Calculated properties

Compound  Symmetry  Case  Functional  Remark  Result
silicon-doped, cation-deficient Al0.75Sc0.25N, hexagonal BN-like polymorph with planarity enforced, 6.25% dopant and 2.08% compensating vacancies on cation sites  -  wz (0001) in-plane lattice, ε_∥ = -1%, 1 SQS, Al32Sc12Si3N48  DFT-PBEsol  not checked against measurements  a-axis lattice constant 3.186 angstrom; unit-cell dimension along the c axis 4.529 angstrom
ZnO  -  pair made of a Zn-site vacancy and S on the O site (V_Zn–S_O), charge -1, spin 1/2, about Cs symmetry, nucleus: O with 4 Zn at 1.96 to 1.99 Å, 3.59 Å from the atom with the most spin, mean of 2 alike  PBEsol on HSE06 geometries  this charge is never the stable one  a_iso(¹⁷O) -2.56 MHz; ¹⁷O dipolar hyperfine coupling T (A∥ = a_iso + 2T) -4.25 MHz; quadrupolar coupling constant χ of oxygen-17 -0.46 MHz; site spin magnetisation (Voronoi-cell integration) 0.026 electrons
zinc blende Al0.67Sc0.33N with As on 4.17% of the anion sites  -  stress-free, one quasi-random Al32Sc16N46As2 cell  DFT (LDA)  not checked against measurements  total energy relative to the wurtzite structure 104.4 meV per formula unit
cubic Ga7AlAs8  F-43m, #216  Fe interstitial (Fe_i), atomically ordered alloy  r²SCAN with HSE06 band edges  a lower state may be missing; spin-orbit coupling matters here, and is left out; less sure for a partly filled d or f shell  (+/0) CTL above the VBM 1.04 eV; donor ionization energy (+/0) 0.45 eV
the reaction SiCl4* → SiCl3* + Cl* on Si-terminated TaSi2(10-12) precovered with 6.5 Br per nm²  -  1.53 nm² cell  rev-vdW-DF2  the barrier may be too high, as the path starts above the reactants' lowest state; the layer rearranges into a higher form than its reference, and a lower one may exist; DFT didn't follow the whole path  breaking Si-Cl bond distance at the TS 2.16 angstrom; imaginary frequency of the transition state (magnitude, rigid slab) 85 cm^-1; total net Bader charge of the adsorbed species in the TS geometry -0.33 e; ΔE_ZPE‡ for the forward reaction -0.02 eV
Ge  -  substitutional Pd (Pd_Ge), spin-polarized, total moment 1 μB at charge state -1 and 0 μB at charge state -2  HSE06 + one-dimensional multiphonon theory  the spin is unsure; the carrier changes its orbital on the way; from an extrapolated curve; other routes probably dominate; such values missed their lab check badly, and real capture can be far faster  direct MPE hole capture cross section at room temperature (initial charge -2) 3.1e-20 cm²; direct MPE hole capture cross section at 450 K (initial charge -2) 2.8e-18 cm²; hole capture coefficient C_p at room temperature by direct multiphonon capture, initial charge state -2 5.8e-13 cm³/s; E_a of the hole-capture cross-section σ_p(T) around 300 K (initial charge state q = -2) 0.33 eV
a-InGaZnO (In:Ga:Zn = 1:2:1)  -  Ga atom (bonded to 5 O at 1.83 to 2.26 Å), defect-free quenched configuration #6  LAK on r²SCAN geometries  such values missed their lab check; a learned potential made the glass  ⁷¹Ga NMR quadrupolar coupling parameter C_Q -17.8 MHz
excess oxygen atom in a-Ru80P20  -  in one cell, at the highest saddle of the easiest endless path, with nearby atoms Ru 1.99, Ru 2.02, Ru 2.03, Ru 2.20, Ru 2.32 Å away, without zero-point energy  RPBE on rescaled r²SCAN geometries  not checked against measurements; for H in metallic glasses such barriers are mostly above the measured ones; a learned potential made the glass  permeation activation energy E_P per atom relative to O2 gas in its triplet state 1.09 eV; E_a for diffusion 1.16 eV
the aqueous cleavage of the V-O bond of VO(OH)2-OVO(OH)2 (a cluster model of V2O5) by water  -  3 further explicit waters, in pure water, hydrolysis  ωB97M-V/SMD//B3LYP-D4  this method missed its lab check; includes the metal's uptake of water; the metal may hold too few waters; forms with a further bridge, which can be much lower, were left out  electronic energy change from isolated reactants to the transition state for vanadium–oxygen bond cleavage -27.9 kJ mol⁻¹
cubic HfN  Fm-3m, #225  bound Ar–vacancy pair, with the vacancy on the Hf site,, Ar coordination: 6 N + 12 Hf  DFT-r2SCAN  -  smallest ħω of the three localized Ar modes in a rigid host lattice 37 meV; intermediate ħω of the three localized Ar modes in a rigid host lattice 37 meV; energy of the highest of the three local vibrational modes of Ar in a frozen host lattice 37 meV
otherwise clean Ge(111)-2×2 with adatoms  -  reaction H* + H* → H2(g) (recombinative desorption) at an adatom and the nearest rest atom (Ge-H and Sn-H), 1.66 nm² cell  transition-state theory on r²SCAN+rVV10  this method missed its lab check on barriers  log10 of the rate constant in s⁻¹ at 300 °C 3.3; log10 of the rate constant in s⁻¹ at 400 °C 4.7; log10 of the rate constant in s⁻¹ at 500 °C 5.8
orthorhombic TiSi2  Cmcm, #63  brittle cleavage parallel to the (100) crystallographic plane, C49, a < c < b, split within one atomic plane, 1 Ti plus 1 Si per cell outermost on one side and 1 Ti plus 3 Si on the other  DFT-r2SCAN  this cut was chosen for its relaxed work, and a flat one may break fewer bonds  broken-bond density 41.5 per nm²
tetragonal GaAlSb2  P-4m2, #115  Mo interstitial (Mo_i), atomically ordered alloy  r²SCAN+rVV10 with HSE06 band edges  a lower state may be missing  minimum stable charge q_min 0.00 e
bare rutile GeO2(110)  -  ordered monolayer of the amine C6H7N (R-NH2 → RNH2*, R = phenyl), 2.8 molecules per nm², 1 per cell  optB88-vdW on rev-vdW-DF2 geometries  not checked against measurements; sensitive to the slab's thickness  energy change per molecule on reaction of the gas with the uncoated surface (negative if energy is released) -2.12 eV
amorphous In-Zn oxide (In:Zn = 5:1)  -  O atom (bonded to 3 In and 1 Zn; 3.32 Å from the defect) at interstitial H (charge +1; as a hydroxyl; nearest metals In at 2.7 Å, Zn at 2.7 Å, In at 2.8 Å, In at 2.9 Å and In at 3.2 Å)  HSE06 on r²SCAN geometries  such values missed their lab check; a learned potential made the glass; includes a lasting rearrangement of the glass  nuclear quadrupole coupling constant C_Q of ¹⁷O 2.47 MHz
Co(CH2CHCH2)(CO)3/CH3CH(CH3)OH thermal ALD process for Co on Co(0001)  -  doses: 10 Pa for 2 s then 100 Pa for 10 s, with 5 s purges  a mean-field microkinetic model on r²SCAN+rVV10//rev-vdW-DF2 (worse than guessing on published processes)  this model missed its lab check; the model has no sink for the precursor's carbon, so any that stays limits growth; saturation is unsure, as dense layers rebuild the surface; unlimited, CVD-like growth from an endless supply of gas, with solid C favoured; the precursor alone deposits more if its residues can form a compound  net Co loading per cycle at T = 300 °C 6.2 atoms/nm²; net Co loading per cycle at T = 400 °C 17 atoms/nm²